Calculated properties

[DFT (r2SCAN)] Mn2FeCo in Amm2, +1% biaxial strain in the (001) plane, other dimensions held: mean nearest-neighbour (NN) spacing = 2.346 Å, shortest Co–X distance (X in the first shell) = 2.322 Å, maximum distance from Co to its first-shell neighbors = 2.510 Å
[DFT (r2SCAN)] TaHf2C2 in R-3m, no. 166, with the lattice vectors of TaV2C2: mean nearest-neighbour (NN) spacing = 2.116 Å, average of the 3 shortest interatomic distances from the Hf site = 2.114 Å
[DFT (r2SCAN)] Cu2CdHfSe2Te2 in Fmm2, no. 42, with the lattice vectors of Cu2CdTiSe2Te2: mean nearest-neighbour (NN) spacing = 2.490 Å, average of the 4 shortest interatomic distances from the Hf site = 2.612 Å
[DFT (r2SCAN)] TiRh in P4/mmm, no. 123, +1.5% shear, axes [100] and [001]: mean nearest-neighbour (NN) spacing = 2.675 Å, shortest Ti–X distance (X in the first shell) = 2.675 Å, maximum distance from Ti to its first-shell neighbors = 2.950 Å
[DFT (r2SCAN)] WPd8 in I4/mmm, no. 139, with the lattice vectors of WRu8: mean nearest-neighbour (NN) spacing = 2.651 Å, average of the 12 shortest interatomic distances from the Pd site = 2.698 Å
[hybrid DFT (HSE06)] barium titanium oxide in Amm2, no. 38, +4.5% shear, axes [010] and [100]: mean nearest-neighbour (NN) spacing = 2.042 Å, shortest Ba–X distance (X in the first shell) = 2.734 Å, maximum distance from Ba to its first-shell neighbors = 2.994 Å
[DFT (r2SCAN)] MnFe5Co2 in Pmmm, on the lattice of MnFe5Pd2: mean nearest-neighbour (NN) spacing = 2.551 Å, average of the 14 shortest interatomic distances from the Co site = 2.753 Å
[r2SCAN+rVV10] SnTiMoSe6 in P3m1, no. 156, with the lattice vectors of SnZrMoSe6: mean nearest-neighbour (NN) spacing = 2.619 Å, average of the 6 shortest interatomic distances from the Ti site = 2.583 Å
[DFT (PBEsol)] Ga4SeTe5 in Imm2, on the lattice of Sb4SeTe5: mean nearest-neighbour (NN) spacing = 2.932 Å, average of the 6 shortest interatomic distances from the Ga site = 3.087 Å
[DFT (PBEsol)] Mn2Fe3Co2Pt in C2/m, +3.6% uniaxial strain along [001], other dimensions held: mean nearest-neighbour (NN) spacing = 2.523 Å, shortest Mn–X distance (X in the first shell) = 2.523 Å, maximum distance from Mn to its first-shell neighbors = 2.528 Å
[DFT (r2SCAN)] BaFeGeO6 in P312, on the lattice of BaRuGeO6: mean nearest-neighbour (NN) spacing = 1.967 Å, average of the 6 shortest interatomic distances from the Fe site = 1.867 Å
[rVV10] chromium selenide bromide in C2/m, no. 12, ↑↑↓: mean nearest-neighbour (NN) spacing = 2.547 Å
[DFT (PBEsol)] CrIr3 in Pm-3m, no. 221, +1.5% shear, axes [110] and [001]: mean nearest-neighbour (NN) spacing = 2.656 Å, shortest Cr–X distance (X in the first shell) = 2.656 Å, maximum distance from Cr to its first-shell neighbors = 2.684 Å
[DFT (PBEsol)] BaLaFeTaO6 in I-4, -2.4% uniaxial strain along [100], other dimensions held: mean nearest-neighbour (NN) spacing = 2.106 Å, shortest O–X distance (X in the first shell) = 1.981 Å, maximum distance from O to its first-shell neighbors = 2.082 Å
[rev-vdW-DF2] CoGe2F6 in P-1, no. 2, with the lattice vectors of CrGe2F6: mean nearest-neighbour (NN) spacing = 1.917 Å, average of the 4 shortest interatomic distances from the Co site = 2.038 Å
[DFT (PBEsol)] CuFePb in P4/nmm, no. 129, with the lattice vectors of CuFeSb: mean nearest-neighbour (NN) spacing = 2.534 Å, average of the 9 shortest interatomic distances from the Pb site = 2.751 Å
[r2SCAN+D3(BJ)] InBi4Se7 in P-3m1, +2% biaxial strain in the (0001) plane, other dimensions held: mean nearest-neighbour (NN) spacing = 2.894 Å, shortest Bi–X distance (X in the first shell) = 2.853 Å, maximum distance from Bi to its first-shell neighbors = 3.149 Å
[DFT (PBEsol)] LiN3 in R-3m, +2.25% shear strain between [0001] and [1-100]: mean nearest-neighbour (NN) spacing = 1.437 Å, shortest Li–X distance (X in the first shell) = 2.203 Å, maximum distance from Li to its first-shell neighbors = 2.237 Å
[DFT (r2SCAN)] ZrTa3Al2 in Fmm2, on the lattice of ZrTa3Ga2: mean nearest-neighbour (NN) spacing = 2.682 Å, average of the 10 shortest interatomic distances from the Al site = 2.706 Å
[DFT (r2SCAN)] Sc6AlGaO2 in Fmmm, no. 69, [010] axis strained by -1.5%, remaining dimensions unchanged: mean nearest-neighbour (NN) spacing = 2.343 Å, shortest Ga–X distance (X in the first shell) = 3.035 Å, maximum distance from Ga to its first-shell neighbors = 3.283 Å
[DFT (r2SCAN)] Ta7Ni in Im-3m, no. 229, +2.25% biaxial strain in (110), no Poisson relaxation: mean nearest-neighbour (NN) spacing = 2.831 Å, shortest Ta–X distance (X in the first shell) = 2.831 Å, maximum distance from Ta to its first-shell neighbors = 2.873 Å
[DFT (PBEsol)] Ni2In3Bi in Fmm2, no. 42, with the lattice vectors of Ag2In3Bi: mean nearest-neighbour (NN) spacing = 2.872 Å, average of the 10 shortest interatomic distances from the Ni site = 2.903 Å
[DFT (r2SCAN)] In2ScAl2N5 in I-4m2, no. 119, with the lattice vectors of In2GaAl2N5: mean nearest-neighbour (NN) spacing = 1.976 Å, average of the 4 shortest interatomic distances from the Sc site = 2.059 Å
[DFT (r2SCAN)] VNiAs in Pnma, +3% uniaxial strain along [100], other dimensions held: mean nearest-neighbour (NN) spacing = 2.370 Å, shortest As–X distance (X in the first shell) = 2.287 Å, maximum distance from As to its first-shell neighbors = 2.670 Å